Computed values

Q: What does LC-ωPBE-D3(BJ)/SMD//B3LYP-D4 give for the aqueous cleavage of the Si-O bond of Si(C2H5)(OH)2-OSiH3 (a cluster model of a low-k film or a silane's monolayer) by water (model with 3 extra explicit waters, reacting associatively in pure water) (remark: this method missed its lab check; the change with temperature is unreliable)?
A: The base-10 logarithm of the per-bond Eyring rate (s⁻¹) in neat water at 80 °C is -5.2 and the base-10 logarithm of the per-bond Eyring rate (s⁻¹) in neat water at 160 °C is -3.7.

Task: estimate the r²SCAN result for Ta-site Al in amorphous TaC (site average) (remark: not checked against measurements; a learned potential made the glass; some hops don't start from their lowest state; only 2 sites gave a value; sites were chosen for an easy hop of the host's atom).
Answer: energy gained on bringing a Ta vacancy from far away to a neighbouring site -0.04 eV and difference in vacancy-mediated diffusion activation energy from Ta self-diffusion, taken as barrier difference less vacancy binding energy -1.11 eV

Q: What does r²SCAN+rVV10 on rescaled PBEsol geometries give for a foreign Mn atom on the (111) crystal face of Cu (#225) (with respect to substitutional Mn on a mid-terrace top-layer Cu site, unreconstructed stepped (332) surface with 11.7 Å wide terraces separated by close-packed, {111}-microfaceted B steps, one Mn every 7.6 Å along the step direction) (remark: not checked against measurements; a single point with large forces left, so relaxing it would change the energy)?
A: The site energy of the solute embedded in the step edge in place of one copper atom is -0.04 eV, the site energy for substitution of a top-layer Cu atom at the foot of the step is 0.12 eV, the site energy E_site as an adatom attached to the step edge (bulk reference for the extra host Cu atom) is 0.28 eV and the site energy as a terrace adatom (extra Cu atom referenced to the bulk) is 0.86 eV.

Q: What does ωB97M-V//ωB97X-D3(BJ) give for the gas-phase abstraction reaction of SiHCl3 with CF3 to give SiCl3 and CHF3?
A: The enthalpy change from reactants to products at 298 K is -56.9 kJ/mol, the ΔGr at 1 bar and 100 °C is -57.1 kJ/mol, the ΔGr at 1 bar and 200 °C is -57.0 kJ/mol, the ΔGr at 1 bar and 300 °C is -56.7 kJ/mol and the ΔGr at 1 bar and 400 °C is -56.4 kJ/mol.

Q: What does rev-vdW-DF2 give for the dissociation of adsorbed N2H4 into adsorbed NH2NH and H on NH-precovered Mo(110) (7.1 NH per nm²) (supercell area of 1.12 nm²) (remark: the layer has a lower arrangement that the search missed; the layer rearranges into a higher form than its reference, and a lower one may exist; the search may have missed a lower arrangement of the layer)?
A: The length of the breaking N-H bond in the transition state is 1.29 Å, the magnitude of the imaginary vibrational wavenumber at the saddle point, slab kept rigid is 1159 cm^-1, the Q_ads^TS (Bader, net) is -0.34 e and the zero-point energy correction to the forward activation energy is -0.18 eV.

Q: What does detailed balance with unit sticking on rev-vdW-DF2 give for the Si-terminated HfSi(210) slab with CH2NH adsorbed (bulk axes b < c < a) (remark: this method missed its lab check on binding energies)?
A: The log10 of the desorption rate constant in s⁻¹ at 200 °C is -1.4, the log10 of the desorption rate constant in s⁻¹ at 300 °C is 1.9 and the log10 of the desorption rate constant in s⁻¹ at 400 °C is 4.2.

Q: What does r²SCAN give for a Zn atom (bonded to 4 O; 3.58 Å from the defect) at interstitial H (charge -1; as H on metal; nearest metals Zn at 1.6 Å, Zn at 1.6 Å, Zn at 2.6 Å, Zn at 2.8 Å and Zn at 3.5 Å) in amorphous gallium zinc oxide with an atomic Ga:Zn ratio of 1:2 (remark: not checked against measurements; a learned potential made the glass; usually not the lowest form at this charge; includes a lasting rearrangement of the glass; without the cell's charged background, about 0.2 eV higher per unit of positive charge; with the core hole its sign may differ)?
A: The Zn 1s BE shift (initial state only) vs. mean Zn BE of the defect-free film is 0.03 eV and the Zn 1s binding energy shift without final-state effects, relative to the same atom in the absence of the defect is -0.05 eV.

Q: What does r²SCAN+rVV10 give for the reaction SiH2Cl* → SiHCl* + H* (decomposition of an adsorbed fragment; the group's H moves to a surface Ge atom that is bonded to its site, and its Si atom bonds to a surface Ge atom that is bonded to its site) at neighbouring atoms of two dimers in one row (Ge-SiH2Cl and Ge-Cl) on otherwise adsorbate-free Ge(001)-(2×1) (2.56 nm² supercell)?
A: The zero-point vibrational correction to Ea, from the start of the path is -0.07 eV.

Task: estimate the B3LYP-D4/C-PCM with no outer waters result for [In(CH4N2S)(H2O)5]³⁺(aq) (octahedral, singlet, ligand bound by 1 S; ligand, in any protonation state: thiourea).
Answer: In-S(ligand) coordination bond length 2.501 Å, shortest In–O(water) distance 2.227 Å and maximum In–O(water) bond length 2.241 Å

Task: estimate the a collision-limit estimate on CCSD(T)//PBE0-D3(BJ) result for the gas-phase reaction AlMe2(OSiMe3) → AlMe2 + OSiMe3 (remark: not checked against measurements).
Answer: upper-bound log10 k(p→∞) at 200 °C, with k in s⁻¹ -45.0, upper-bound log10 k(p→∞) at 300 °C, with k in s⁻¹ -33.8 and upper-bound log10 k(p→∞) at 400 °C, with k in s⁻¹ -26.0

Task: estimate the RPBE//rev-vdW-DF2 result for the reaction Ni(tmeda)Cl2* → Ni(tmeda)Cl* + Cl* on Al/Ni-terminated NiAl(110) (tmeda: tetramethylethylenediamine) (remark: this method puts whole depositions too far uphill; may be bound too weakly, as this method favours another spin).
Answer: ΔE_rxn (species adsorbed separately) -0.56 eV

Q: What does TASK on r²SCAN geometries give for the P63mc phase of ZnO incorporating 2.6×10²¹ In atoms per cm³ in place of 6.25% of its Zn atoms (periodic neutral impurities, r2SCAN lattice of the undoped host, spin-orbit coupling neglected) (remark: the same calculation in HSE06 missed its lab check)?
A: The computed band-gap change ΔEg for jellium electron doping of the pure host to the same carrier concentration is -0.145 eV, the optical band gap widening (undoped host, same electron concentration, jellium background) is 1.833 eV, the optical effective mass for the same electron doping modelled by a uniform neutralising background instead of dopants is 0.556 m_0 and the unscreened ωp of the jellium-compensated pristine host at equal electron concentration is 2.56 eV.

Task: estimate the ωB97M-V//ωB97X-D3(BJ) result for the gas-phase ion-pair formation e⁻ + InH2(NEt2) → InH2⁻ + NEt2⁺ (rearranged) + e⁻ (remark: not checked against measurements).
Answer: thermodynamic energy threshold E_thr at 0 K 6.39 eV

Q: What does DD-PBE0 give for the O-site Cl dopant in amorphous InGaZnO (In/Ga/Zn = 1/3/2) (host O site with Ga/In/In/Zn neighbours originally at 1.85/2.06/2.12/2.47 Å, EF at CB minimum, w.r.t. ½Cl2 and ½O2) (remark: a learned potential made the glass; not checked against measurements; one site in one model)?
A: The defect formation energy, q = +1 is 3.15 eV.

Q: What does PBEsol on HSE06 geometries give for the complex formed by a Mg-on-In substitution and a F-on-O substitution in c-In2O3 (net charge +1, electron spin 1/2, host In site with 6 bonds to O averaging 2.18 Å, symmetry close to C1)?
A: The net spin magnetization summed over all F sites is 0.00 electrons, the net spin magnetization summed over all In sites is -0.02 electrons, the net spin magnetization summed over all Mg sites is 0.00 electrons and the net spin magnetization summed over all O sites is 1.02 electrons.

Q: What does HSE06 ΔSCF on r²SCAN geometries give for an O atom (neighbours Ga at 1.82 Å (which has 4 O), Zn at 1.97 Å (3 O), Zn at 2.02 Å (5 O); 2.73 Å from the defect) at an O vacancy holding one H (charge +1; as H on metal; the missing O was bonded to 1 In, 1 Ga and 1 Zn; nearest metals In at 1.7 Å, Ga at 2.1 Å, Zn at 2.2 Å, Zn at 2.8 Å and Ga at 3.0 Å) in amorphous InGaZnO4 cooled from the melt at 3 K/ps (remark: not checked against measurements; a learned potential made the glass; without the cell's charged background, about 0.2 eV higher per unit of positive charge)?
A: The core-electron binding energy shift ΔCEBE of O 1s from the O mean in the defect-free film is -0.23 eV.